TPSS run on Hf3SiNb2N6 in P-3m1, trigonal finished: calculated bandgap = 0.00 eV